Crystal; Space group; Functional; Result
tetragonal Ca5Mg4Ag; P4/mmm, no. 123; r²SCAN; "ε″ (interband, 3 eV) 5.3; ε″ (interband, 5 eV) 2.2"
monoclinic Ce4N2Se3; C2/c, no. 15; r²SCAN; "average QTAIM charge of Ce 1.81 e; average QTAIM charge of N -1.66 e; average QTAIM charge of Se -1.31 e"
orthorhombic AmZn3P3; Cmcm, no. 63; r²SCAN; "average volume of americium atoms by Bader partitioning 20.0 Å3; average volume of zinc atoms by Bader partitioning 14.4 Å3; average volume of phosphorus atoms by Bader partitioning 24.4 Å3"
Mg5Zn12Al2; C2/m; r²SCAN; volume 16.7 Å3/atom
Sr2CaRh; Cmcm; r²SCAN+rVV10; B_0 23 GPa
trigonal KSnVCl6; P312, no. 149; r²SCAN+U+rVV10; "electron effective mass in the ab plane 4.3 m0; electron effective mass m_e* along the c direction 5.1 m0"
trigonal Ba2Pt4InSn; P-3m1, no. 164; r²SCAN; "ε″ (interband, 0.5 eV) 68; ε″ (interband, 0.75 eV) 26; ε″ (interband, 1 eV) 11; ε″ (interband, 1.25 eV) 10; ε″ (interband, 1.5 eV) 11; ε″ (interband, 2 eV) 7.0"
monoclinic Y5NpN6; C2/m, no. 12; r²SCAN; calculated band gap 0.00 eV
monoclinic Mg2Zn2As3; C2/m, no. 12; r²SCAN shifted to the HSE06 gap; "refractive index along the b axis at 589 nm 3.73; real part of the refractive index at 589 nm with the electric field 10° off the a axis 4.16; RI at 589 nm (close to the ab-plane normal) 4.42"
La3N2; R-3m; r²SCAN+rVV10; "optical absorption per unit volume of a small spherical particle in water between 400 and 700 nm 19 μm²/μm³; optical absorption per unit volume of a small spherical particle in water between 700 and 1350 nm 13 μm²/μm³"
hexagonal YZnGe; P6_3/mmc, no. 194; r²SCAN; "Y 4d orbital occupancy per atom 2.3; occupied Y 4d band centre relative to E_F -2.58 eV; Zn 3d orbital occupancy per atom 9.9; occupied Zn 3d band centre relative to E_F -7.88 eV; Ge 4s orbital occupancy per atom 1.4; occupied Ge 4s band centre relative to E_F -9.16 eV"
tetragonal Ni3Pt2; I4/mmm, no. 139; r²SCAN; "average QTAIM charge of Ni 0.15 e; average QTAIM charge of Pt -0.23 e"
monoclinic K3Pb(HF2)F6; C2/c, no. 15; r²SCAN; "H 1s orbital occupancy per atom 0.3; occupied H 1s band center relative to the valence band maximum -4.47 eV; F 2p orbital occupancy per atom 5.6; occupied F 2p band center relative to the valence band maximum -1.02 eV"
ScMg2Ru; Immm; r²SCAN; mean imaginary part of the interband dielectric function from 800 to 2500 nm 25
KCrP2SeS6; C2; r²SCAN+rVV10; ΔH_f -0.69 eV per atom
monoclinic silicon(IV) sulfide; P2_1/c, no. 14; r²SCAN+rVV10; "11 component of the elastic stiffness tensor in Voigt notation 24.5 GPa; 12 component of the elastic stiffness tensor in Voigt notation 10.6 GPa; 13 component of the elastic stiffness tensor in Voigt notation 2.1 GPa; 22 component of the elastic stiffness tensor in Voigt notation 23.0 GPa; 23 component of the elastic stiffness tensor in Voigt notation 11.6 GPa; 33 component of the elastic stiffness tensor in Voigt notation 57.3 GPa"
orthorhombic Ni3Al2Si; Cmmm, no. 65; r²SCAN; "Ni 3d orbital occupancy per atom 8.9; occupied Ni 3d band centre relative to E_F -2.56 eV; Al 3p orbital occupancy per atom 2.4; occupied Al 3p band centre relative to E_F -4.94 eV; Si 3p orbital occupancy per atom 3.0; occupied Si 3p band centre relative to E_F -5.27 eV"
tetragonal Ce3Mn2N6; I4/mmm, no. 139; HSE; calculated band gap 0.51 eV
tetragonal ordered Mg0.2Hg0.8Se; I-4m2, no. 119; r²SCAN+rVV10; "Hg 5d orbital occupancy per atom 10; occupied Hg 5d band centre relative to E_F -6.54 eV; Se 4p orbital occupancy per atom 5.0; occupied Se 4p band centre relative to E_F -2.40 eV"
monoclinic YP2; P2_1/c, no. 14; r²SCAN; "44 component of the elastic stiffness tensor in Voigt notation 63.6 GPa; 55 component of the elastic stiffness tensor in Voigt notation 66.7 GPa; 66 component of the elastic stiffness tensor in Voigt notation 62.7 GPa; 15 component of the elastic stiffness tensor in Voigt notation -5.0 GPa; 25 component of the elastic stiffness tensor in Voigt notation -5.8 GPa; 35 component of the elastic stiffness tensor in Voigt notation 7.0 GPa"
CaCu8Zn4; I4/mmm; r²SCAN; "plasma frequency 6.15 eV; v_F,rms 7.82 ×10⁵ m/s; λ × ρ_0 10.7 ×10⁻¹⁶ Ω m²; minimum unscreened plasma frequency 5.77 eV; Drude plasma energy (maximum over directions) 6.33 eV; resistivity scaling figure of merit ρλ for the best axis 10.3 ×10⁻¹⁶ Ω m²"
monoclinic Zr3NbMn8; Cm, no. 8; r²SCAN; 46 component of the elastic stiffness tensor in Voigt notation -5.2 GPa
tetragonal SrZn2In2; I4/mmm, no. 139; r²SCAN; "reflection dip wavelength λ_dip 700 nm; reflectivity at the dip 51 %"
PtAsO4; I41md; r²SCAN; "11 component of the elastic stiffness tensor in Voigt notation 318 GPa; 12 component of the elastic stiffness tensor in Voigt notation 74.3 GPa; 13 component of the elastic stiffness tensor in Voigt notation 169 GPa; 33 component of the elastic stiffness tensor in Voigt notation 444 GPa; 44 component of the elastic stiffness tensor in Voigt notation 80.0 GPa; 66 component of the elastic stiffness tensor in Voigt notation 22.1 GPa"
InCrBr6; C2; r²SCAN+U+rVV10; "magnitude of the Cr quadrupole coupling constant 0.941 MHz; highest ν_NQR(Cr) 0.471 MHz"
Cu7Ag; C2/m; r²SCAN; "ε″ (interband, 3 eV) 6.5; ε″ (interband, 5 eV) 6.5"
LiFeGe2O6; C2/c; r²SCAN+U shifted to the HSE06 gap; "refractive index n for 589 nm light polarised normal to (001) 1.85; refractive index along the b axis at 589 nm 1.88; index of refraction along a at a wavelength of 589 nm 1.93"
tetragonal Ca2OsO6; P4_2/mnm, no. 136; r²SCAN; ΔH_f -2.06 eV per atom
orthorhombic Nd3TaO7; C222_1, no. 20; r²SCAN; "Nd 5d orbital occupancy per atom 1.2; occupied Nd 5d band center relative to the valence band maximum -2.28 eV; Ta 5d orbital occupancy per atom 2.3; occupied Ta 5d band center relative to the valence band maximum -3.69 eV; O 2p orbital occupancy per atom 4.9; occupied O 2p band center relative to the valence band maximum -1.90 eV"
tetragonal MgMnPt2; P4/mmm, no. 123; r²SCAN; volume 15.1 Å3/atom
tetragonal Rb2NaPdF6; I4/mmm, no. 139; r²SCAN; splitting between the top valence band and the next same-spin band 1.08 eV
LaYRh4Ge4; P4/mmm; r²SCAN; "average volume of lanthanum atoms by Bader partitioning 21.1 Å3; average volume of yttrium atoms by Bader partitioning 15.6 Å3; average volume of rhodium atoms by Bader partitioning 18.8 Å3; average volume of germanium atoms by Bader partitioning 17.1 Å3"